Relaxed structures from a DFT study of Se on As's site at the As core of the 90° Shockley partial in GaAs (F-43m)

They can include metastable forms and reference structures, such as a clean host or a free molecule. Learned potentials proposed many of the starting structures, and made any amorphous part.

The defect in the dipole's cell (As287Ga288Se, charge +1), relaxed in r2SCAN:
576
Lattice="19.6274 -19.6999 0.0151 21.968 19.6999 -0.0305 0 0 16.0337" pbc="T T T"
Ga 22.728 -15.996 0.01
As 22.626 -13.54 0.007
Ga 18.012 -12.702 0.008
As 10.981 -10.25 0.024
As 17.973 -10.246 0.007
Ga 20.295 -9.432 0.005
As 20.327 -6.974 0.006
As 27.201 -6.992 -0.001
Ga 22.645 -6.153 0.002
Ga 29.504 -6.206 0.018
Ga 8.595 -6.113 0.017
Ga 15.706 -6.138 0
As 8.504 -3.658 0.017
As 22.765 -3.692 0
As 29.559 -3.746 0.011
Ga 3.812 -2.866 0.013
Ga 18.193 -2.868 0
As 18.536 -0.424 0
Ga 1.111 0.415 0.017
As 35.453 2.826 -0.001
As 21.141 2.871 -0.005
Ga 16.642 3.748 -0.001
Ga 23.469 3.709 -0.007
As 30.596 6.111 0.031
As 16.71 6.184 0.005
As 23.579 6.164 -0.003
Ga 19.002 6.989 -0.003
Ga 25.905 6.98 0.001
Ga 32.93 6.963 -0.006
As 12.133 9.407 -0.014
As 19.021 9.437 0.002
As 25.944 9.44 -0.002
Ga 14.428 10.199 0.025
Ga 21.317 10.263 -0.007
Ga 28.268 10.267 0.009
As 21.28 12.719 -0.011
As 28.245 12.729 -0.007
Ga 16.685 13.459 -0.01
Ga 23.582 13.542 -0.013
As 23.474 15.998 -0.024
Ga 18.85 16.792 -0.023
As 3.449 -0.416 0.076
Ga 7.91 0.396 0.057
Ga 30.576 3.628 0.074
As 14.402 12.641 0.067
Ga 31.868 -3.022 0.212
Ga 13.89 0.616 0.268
As 32.419 -0.625 0.72
Ga 11.646 0.606 1.302
As 34.724 -0.618 1.716
Ga 12.18 -6.047 1.943
As 12.243 -3.567 1.851
As 28.784 -0.477 1.948
Ga 24.325 0.427 1.931
As 10.971 2.928 1.894
Ga 34.093 3.596 1.934
Ga 8.706 7.007 1.944
As 16.988 -16.824 1.991
Ga 19.303 -15.98 2.014
As 19.174 -13.532 2.01
As 26.048 -13.508 1.987
Ga 14.477 -12.737 2.004
Ga 21.484 -12.713 2.009
As 14.467 -10.259 2.01
As 21.442 -10.26 2.006
As 28.307 -10.261 1.988
Ga 30.616 -9.513 2
Ga 9.813 -9.382 2.029
Ga 16.806 -9.431 2.013
Ga 23.746 -9.434 2.006
As 30.605 -7.084 2.007
As 16.843 -6.964 2.019
As 23.77 -6.982 2.005
As 9.829 -6.893 2.016
Ga 19.181 -6.152 2.011
Ga 26.075 -6.178 2.001
As 5.025 -3.669 2.026
As 19.308 -3.692 2.016
As 26.165 -3.719 1.998
Ga 35.105 -3.048 2.008
Ga 21.644 -2.858 2.001
Ga 28.467 -2.937 2.012
Ga 14.687 -2.809 1.978
As 21.973 -0.41 1.984
Ga 17.502 0.41 2.031
Ga 39.286 0.421 1.957
As 4.239 2.871 1.998
As 17.717 2.868 2.003
As 24.635 2.874 1.987
Ga 20.018 3.698 2.003
Ga 27.003 3.675 1.996
Ga 6.496 3.752 1.959
Ga 13.213 3.816 1.968
As 27.083 6.143 2
As 34.102 6.084 2.003
As 13.27 6.235 2
As 20.126 6.153 2.002
Ga 15.574 6.98 2.009
Ga 22.432 6.988 2.002
Ga 29.425 6.955 2.036
As 15.58 9.417 2.024
As 22.47 9.446 2
As 29.459 9.438 2.014
Ga 17.869 10.237 2.007
Ga 24.783 10.273 2
As 17.831 12.687 2.005
As 24.76 12.733 1.995
Ga 20.116 13.519 1.995
Ga 27.078 13.571 2.001
As 20.007 15.975 1.98
Ga 22.289 16.811 1.979
As 21.966 19.27 1.983
Ga 32.889 -6.308 2.113
Ga 7.347 -2.791 2.063
As 15.213 -0.4 2.059
Ga 4.651 0.423 2.064
As 31.689 2.768 2.142
As 32.852 -3.872 2.238
As 7.032 -0.339 2.202
Ga 31.026 0.383 2.459
As 11.757 -0.362 3.632
Ga 11.195 -2.749 3.912
As 38.099 -0.427 3.911
Ga 35.703 0.312 3.858
Ga 27.641 0.403 3.903
Ga 9.86 3.798 3.923
As 9.847 6.23 3.941
As 20.443 -16.825 4.018
Ga 22.739 -15.994 4.021
As 15.669 -13.535 4.015
As 22.622 -13.545 4.014
Ga 18.012 -12.717 4.015
Ga 24.915 -12.723 4.007
As 10.98 -10.254 4.026
As 17.972 -10.26 4.013
As 24.867 -10.277 4.007
Ga 27.163 -9.482 3.997
Ga 13.305 -9.382 4.005
Ga 20.295 -9.442 4.011
As 20.329 -6.985 4.01
As 27.158 -7.048 4.005
As 13.325 -6.896 3.983
Ga 29.467 -6.339 4.011
Ga 22.642 -6.156 4.007
Ga 15.684 -6.107 4.02
Ga 8.673 -5.998 4.027
As 29.458 -3.922 4.001
As 36.238 -3.768 4.031
As 22.76 -3.7 4.002
As 15.781 -3.643 4.029
As 8.701 -3.492 4.03
Ga 3.787 -2.878 4.018
Ga 25.073 -2.877 3.998
Ga 18.163 -2.849 4.017
As 3.446 -0.423 4.017
As 25.344 -0.423 3.973
Ga 1.133 0.42 3.994
Ga 14.056 0.394 4.046
Ga 20.873 0.421 4.022
As 28.143 2.83 4.024
Se 35.41 2.846 3.995
As 14.286 2.867 3.955
As 21.154 2.872 4.003
As 7.575 2.996 3.989
Ga 16.58 3.681 4.001
Ga 23.484 3.705 3.995
Ga 37.873 3.731 3.98
As 16.68 6.136 4.011
As 23.593 6.166 4
Ga 12.137 7.013 4.002
Ga 18.978 6.959 4.005
Ga 25.92 6.993 4.001
Ga 32.92 6.959 4.007
As 12.129 9.441 4.009
As 19.009 9.412 4.006
As 25.967 9.461 4.001
Ga 14.438 10.189 4.037
Ga 21.305 10.249 4.004
Ga 28.296 10.307 4.01
As 21.271 12.705 3.999
As 28.306 12.789 3.999
Ga 16.687 13.474 4.018
Ga 23.572 13.53 3.996
As 23.457 15.985 3.986
Ga 18.855 16.805 3.979
As 18.525 -0.406 4.074
Ga 30.549 3.631 4.129
As 30.584 6.109 4.073
As 14.421 12.621 4.077
Ga 31.666 -3.051 4.244
Ga 8.072 0.607 4.288
As 31.146 -0.645 4.774
Ga 10.311 0.597 5.326
As 28.845 -0.624 5.764
As 34.766 -0.466 5.932
Ga 39.263 0.409 5.939
As 10.941 2.92 5.905
As 16.964 -16.834 6.037
Ga 19.288 -15.992 6.022
As 19.164 -13.54 6.024
As 26.046 -13.506 6.025
Ga 14.518 -12.692 6.033
Ga 21.477 -12.722 6.02
As 21.434 -10.268 6.018
As 28.31 -10.263 6.001
As 14.487 -10.229 6.006
Ga 30.611 -9.488 6.029
Ga 9.812 -9.386 6.031
Ga 16.822 -9.42 6.017
Ga 23.737 -9.445 6.01
As 30.604 -7.056 6.038
As 16.857 -6.963 6.01
As 23.756 -6.996 6.013
As 9.828 -6.898 6.029
Ga 19.192 -6.151 6.013
Ga 26.06 -6.207 6.01
Ga 12.176 -6.049 6.008
As 26.125 -3.759 6.011
As 5 -3.699 6.014
As 19.319 -3.697 6.008
As 12.231 -3.564 6.005
Ga 28.422 -3.031 5.986
Ga 21.654 -2.864 6.009
Ga 35.078 -2.947 6.015
Ga 7.308 -2.811 6.014
As 21.988 -0.417 6.017
Ga 24.304 0.439 5.998
As 4.236 2.876 6.013
As 17.696 2.864 6.011
As 24.618 2.884 6.008
Ga 13.232 3.709 5.969
Ga 20.012 3.687 6.004
Ga 26.97 3.704 6.002
Ga 6.502 3.754 6.018
As 20.121 6.146 6.009
As 13.257 6.159 5.99
As 27.071 6.164 6.014
As 34.154 6.182 6.008
Ga 8.712 6.998 5.962
Ga 15.554 6.955 6.017
Ga 22.43 6.976 6.004
As 15.573 9.398 6.038
As 22.467 9.434 6.006
As 29.453 9.456 6.023
Ga 17.866 10.217 6.011
Ga 24.78 10.258 6.005
As 17.838 12.666 6.01
As 24.75 12.717 5.999
Ga 20.116 13.524 6.001
Ga 27.065 13.548 5.997
As 20.008 15.986 5.99
Ga 22.292 16.821 5.99
As 21.983 19.283 5.964
Ga 32.899 -6.295 6.092
Ga 14.643 -2.78 6.056
As 6.752 -0.402 6.094
Ga 4.473 0.413 6.055
Ga 17.326 0.418 6.071
As 31.885 2.817 6.148
Ga 34.166 3.744 6.147
Ga 29.409 6.983 6.053
As 32.867 -3.857 6.172
As 14.933 -0.332 6.197
Ga 32.533 0.438 6.463
As 10.2 -0.389 7.636
Ga 10.816 -2.775 7.912
As 25.505 -0.421 7.938
Ga 27.894 0.417 7.899
Ga 35.936 0.386 7.887
Ga 9.875 3.767 7.925
As 20.433 -16.826 8.03
Ga 22.728 -15.996 8.027
As 15.686 -13.52 8.035
As 22.626 -13.54 8.024
Ga 18.013 -12.701 8.032
Ga 24.91 -12.681 8.016
As 10.98 -10.244 8.039
As 17.973 -10.245 8.026
As 24.88 -10.238 8.016
Ga 13.316 -9.41 8.017
Ga 20.296 -9.431 8.023
Ga 27.185 -9.441 8.005
As 20.327 -6.974 8.023
As 27.201 -6.993 8.016
As 13.357 -6.94 7.99
Ga 22.645 -6.153 8.019
Ga 29.504 -6.206 8.035
Ga 8.595 -6.113 8.034
Ga 15.707 -6.137 8.017
As 36.226 -3.793 8.003
As 8.504 -3.658 8.034
As 15.834 -3.683 8.011
As 22.765 -3.692 8.017
As 29.559 -3.746 8.028
Ga 3.812 -2.866 8.031
Ga 18.193 -2.868 8.017
Ga 25.083 -2.865 8.01
As 18.536 -0.424 8.017
As 38.228 -0.439 7.969
Ga 1.11 0.415 8.041
Ga 20.855 0.422 8
As 35.455 2.827 8.032
As 7.63 2.877 7.999
As 21.141 2.871 8.012
As 28.179 2.858 7.983
As 14.36 2.998 8.007
Ga 16.642 3.748 8.016
Ga 23.469 3.709 8.01
Ga 37.762 3.73 8.017
As 30.595 6.113 8.048
As 9.842 6.201 7.961
As 16.71 6.184 8.022
As 23.579 6.164 8.014
Ga 12.139 6.975 7.992
Ga 19.002 6.989 8.014
Ga 25.905 6.98 8.02
Ga 32.927 6.972 8.03
As 12.133 9.407 8.003
As 19.022 9.437 8.019
As 25.944 9.44 8.015
Ga 14.428 10.2 8.042
Ga 21.317 10.263 8.01
Ga 28.268 10.267 8.029
As 21.28 12.719 8.007
As 28.245 12.729 8.011
Ga 16.685 13.461 8.006
Ga 23.582 13.543 8.005
As 23.474 15.998 7.996
Ga 18.85 16.792 7.997
As 3.449 -0.416 8.094
Ga 7.91 0.396 8.074
Ga 30.57 3.631 8.113
As 14.403 12.641 8.084
Ga 31.867 -3.021 8.232
Ga 13.89 0.616 8.285
As 32.425 -0.629 8.741
Ga 11.646 0.606 9.319
As 34.719 -0.615 9.757
As 12.243 -3.567 9.868
Ga 24.325 0.427 9.949
As 10.971 2.927 9.911
As 16.983 -16.814 10.031
Ga 19.291 -15.981 10.033
As 19.174 -13.53 10.031
As 26.047 -13.508 10.004
Ga 14.471 -12.732 10.04
Ga 21.483 -12.713 10.027
As 14.468 -10.255 10.028
As 21.443 -10.259 10.024
As 28.307 -10.261 10.005
Ga 30.616 -9.514 10.017
Ga 9.813 -9.382 10.049
Ga 16.806 -9.427 10.032
Ga 23.746 -9.434 10.023
As 30.605 -7.084 10.024
As 16.843 -6.962 10.036
As 23.771 -6.982 10.022
As 9.829 -6.893 10.033
Ga 19.181 -6.151 10.029
Ga 26.075 -6.177 10.017
Ga 12.18 -6.046 9.96
As 5.025 -3.669 10.043
As 19.308 -3.691 10.033
As 26.166 -3.719 10.014
Ga 35.103 -3.037 10.024
Ga 21.644 -2.858 10.018
Ga 28.468 -2.935 10.03
Ga 14.688 -2.808 9.995
As 28.787 -0.476 9.965
As 21.973 -0.409 10.001
Ga 17.503 0.41 10.048
Ga 39.276 0.432 9.991
As 4.238 2.871 10.016
As 17.717 2.868 10.02
As 24.635 2.874 10.004
Ga 34.141 3.585 10.037
Ga 20.019 3.698 10.02
Ga 27.003 3.675 10.016
Ga 6.495 3.751 9.976
Ga 13.213 3.816 9.985
As 27.084 6.143 10.017
As 34.1 6.082 10.015
As 13.27 6.235 10.017
As 20.126 6.154 10.019
Ga 8.706 7.007 9.961
Ga 15.574 6.981 10.026
Ga 22.432 6.988 10.019
As 15.58 9.417 10.041
As 22.47 9.446 10.017
As 29.46 9.437 10.031
Ga 17.868 10.238 10.023
Ga 24.783 10.273 10.018
As 17.83 12.688 10.022
As 24.76 12.733 10.012
Ga 20.115 13.52 10.012
Ga 27.078 13.572 10.018
As 20.005 15.976 10.001
Ga 22.285 16.815 9.997
As 21.958 19.273 10.002
Ga 32.888 -6.307 10.131
Ga 7.347 -2.792 10.08
As 15.213 -0.399 10.076
Ga 4.65 0.423 10.082
Ga 29.428 6.953 10.061
As 7.032 -0.339 10.219
As 31.702 2.775 10.155
As 32.853 -3.873 10.255
Ga 31.027 0.399 10.47
As 11.757 -0.362 11.649
Ga 11.195 -2.75 11.929
As 38.073 -0.43 11.93
Ga 27.643 0.406 11.92
Ga 35.693 0.417 11.894
Ga 9.86 3.798 11.94
As 20.44 -16.823 12.035
Ga 22.735 -15.994 12.038
As 15.679 -13.537 12.032
As 22.622 -13.544 12.031
Ga 18.004 -12.712 12.031
Ga 24.914 -12.723 12.024
As 10.981 -10.256 12.044
As 17.975 -10.256 12.03
As 24.867 -10.277 12.024
Ga 27.162 -9.482 12.014
Ga 13.304 -9.379 12.023
Ga 20.296 -9.439 12.028
As 20.33 -6.982 12.027
As 27.158 -7.047 12.022
As 13.326 -6.894 12
Ga 29.467 -6.338 12.027
Ga 22.643 -6.154 12.024
Ga 15.684 -6.106 12.038
Ga 8.673 -5.999 12.045
As 29.459 -3.921 12.017
As 36.235 -3.768 12.046
As 22.761 -3.698 12.019
As 15.781 -3.641 12.046
As 8.701 -3.493 12.048
Ga 3.785 -2.877 12.035
Ga 25.074 -2.876 12.015
Ga 18.164 -2.848 12.034
As 3.444 -0.422 12.034
As 25.346 -0.422 11.99
Ga 1.13 0.422 12.01
Ga 20.873 0.421 12.039
As 28.145 2.83 12.041
As 14.286 2.867 11.972
As 21.155 2.872 12.02
As 35.415 2.86 12.014
As 7.575 2.996 12.005
Ga 16.58 3.681 12.018
Ga 23.484 3.705 12.012
Ga 37.754 3.707 11.995
As 16.68 6.136 12.028
As 9.847 6.229 11.957
As 23.594 6.166 12.017
Ga 12.137 7.012 12.019
Ga 18.978 6.96 12.022
Ga 25.921 6.992 12.019
Ga 32.933 6.955 12.027
As 12.128 9.44 12.025
As 19.009 9.413 12.023
As 25.968 9.46 12.018
Ga 21.305 10.249 12.021
Ga 28.297 10.306 12.027
As 21.27 12.705 12.016
As 28.306 12.788 12.016
Ga 16.686 13.478 12.034
Ga 23.571 13.532 12.013
As 23.455 15.986 12.003
Ga 18.85 16.816 11.996
As 18.526 -0.406 12.092
Ga 14.056 0.394 12.063
Ga 30.559 3.619 12.148
As 30.592 6.103 12.09
Ga 14.437 10.19 12.054
As 14.421 12.621 12.094
Ga 31.667 -3.047 12.258
Ga 8.072 0.607 12.304
As 31.151 -0.641 12.785
Ga 10.311 0.597 13.343
As 28.849 -0.623 13.778
As 34.771 -0.48 13.939
Ga 39.255 0.42 13.939
As 10.941 2.92 13.921
As 16.959 -16.824 14.031
Ga 19.276 -15.993 14.036
As 19.164 -13.539 14.037
As 26.046 -13.506 14.042
Ga 14.508 -12.691 14.031
Ga 21.475 -12.722 14.036
As 21.434 -10.267 14.035
As 28.309 -10.263 14.018
As 14.487 -10.228 14.022
Ga 30.61 -9.489 14.046
Ga 9.815 -9.389 14.048
Ga 16.821 -9.419 14.031
Ga 23.737 -9.445 14.026
As 16.857 -6.962 14.027
As 23.757 -6.995 14.029
As 9.829 -6.9 14.047
Ga 19.192 -6.15 14.03
Ga 26.061 -6.206 14.027
Ga 12.176 -6.049 14.025
As 26.127 -3.758 14.027
As 5 -3.699 14.031
As 19.319 -3.696 14.025
As 12.231 -3.564 14.022
Ga 28.424 -3.029 14.001
Ga 21.654 -2.864 14.026
Ga 35.076 -2.947 14.031
Ga 7.308 -2.811 14.03
As 21.989 -0.417 14.034
Ga 24.305 0.439 14.014
As 4.235 2.876 14.029
As 17.696 2.864 14.028
As 24.62 2.884 14.025
Ga 13.232 3.709 13.986
Ga 20.012 3.687 14.021
Ga 26.972 3.703 14.017
Ga 34.223 3.7 14.049
Ga 6.501 3.754 14.035
As 20.121 6.146 14.025
As 13.257 6.159 14.007
As 27.074 6.163 14.03
As 34.154 6.16 14.028
Ga 8.711 6.998 13.979
Ga 15.553 6.954 14.033
Ga 22.43 6.976 14.02
As 22.467 9.434 14.022
As 29.455 9.454 14.04
Ga 17.866 10.218 14.028
Ga 24.78 10.259 14.021
As 17.837 12.666 14.026
As 24.75 12.717 14.015
Ga 20.115 13.525 14.017
Ga 27.065 13.548 14.013
As 20.006 15.985 14.003
Ga 22.289 16.824 14.005
As 21.976 19.285 13.979
As 30.602 -7.057 14.055
Ga 32.897 -6.296 14.108
Ga 14.643 -2.78 14.073
As 6.751 -0.402 14.111
Ga 4.472 0.413 14.07
Ga 17.326 0.419 14.088
Ga 29.413 6.98 14.064
As 15.573 9.398 14.054
As 32.865 -3.859 14.188
As 14.933 -0.332 14.214
As 31.904 2.827 14.166
Ga 32.544 0.445 14.471
As 10.2 -0.389 15.653
Ga 10.816 -2.775 15.929
Ga 27.896 0.417 15.911
Ga 35.94 0.39 15.881
Ga 9.875 3.767 15.941
As 20.433 -16.827 16.041
As 15.685 -13.521 16.038
Ga 24.91 -12.681 16.033
As 24.88 -10.237 16.033
Ga 13.315 -9.411 16.03
Ga 27.185 -9.441 16.022
As 13.356 -6.941 16.008
As 36.226 -3.794 16.018
As 15.834 -3.683 16.029
Ga 25.084 -2.864 16.026
As 25.506 -0.421 15.955
As 38.229 -0.44 15.976
Ga 20.855 0.422 16.017
As 7.63 2.877 16.015
As 28.182 2.858 16
As 14.36 2.998 16.023
Ga 37.761 3.729 16.011
As 9.842 6.201 15.978
Ga 12.139 6.975 16.008
